Task: estimate the PBEsol result for La3BiAl2O9 in P4/mmm.
Answer: ρ 7.099 g/cm3, mean NN distance 2.078 Å, unit cell dimension a 4.046 Å, lattice parameter c 11.77 Å and mean distance d_avg of the 6 nearest atoms from the Bi site 2.111 Å

Task: estimate the PBE result for Ni3Au2Ag3Sn4 in #10.
Answer: ρ 10.36 g/cm3, mean NN distance 2.671 Å, unit cell dimension a 6.326 Å, length of lattice vector b 4.224 Å, lattice parameter c 8.410 Å and β angle of the conventional unit cell 102.5 °

Q: What does PBE give for ordered In0.6Ga0.2Al0.2Sb in #1 (P1 ordered phase, 40% dissimilar pairs)?
A: The ρ is 5.146 g/cm3, the mean NN distance is 2.751 Å, the unit cell dimension a is 7.921 Å, the length of lattice vector b is 9.149 Å and the lattice parameter c is 10.24 Å.

In the lab, PbSnS2 (teallite, Pnma) shows a density of 6.36 g/cm³ (measured on mineral).
Q: What does rev-vdW-DF2 give for PbSnS2 in #99?
A: The ρ is 6.368 g/cm3, the mean NN distance is 2.776 Å, the unit cell dimension a is 5.003 Å, the lattice parameter c is 4.064 Å and the mean distance d_avg of the 4 nearest atoms from the S site is 2.803 Å.